{"formula": "Sr2Th4H13", "sg": "Pmm2", "case": "(013) surface", "xc": "DFT (r2SCAN)", "specific surface energy [J/m2]": 0.8}
{"formula": "Fe2ZnGa3Ge2", "sg": "P21/c", "xc": "DFT (r2SCAN)", "maximum magnetic moment on an individual atom [μB]": 0.59, "saturation magnetic polarisation Js [T]": 0.09, "modulus of the electron spin polarization P(EF) [%]": 100, "E(lowest non-FM order) − E(FM) [meV per magnetic atom]": 16}